Simulation summary

- Fe2IrPt (I4/mmm): r2SCAN meta-GGA interband part of Im ε(ω) at a photon energy of 0.5 eV 15, interband part of Im ε(ω) at a photon energy of 0.75 eV 17, interband part of Im ε(ω) at a photon energy of 1 eV 39, interband part of Im ε(ω) at a photon energy of 1.25 eV 43, interband part of Im ε(ω) at a photon energy of 1.5 eV 41, interband part of Im ε(ω) at a photon energy of 2 eV 50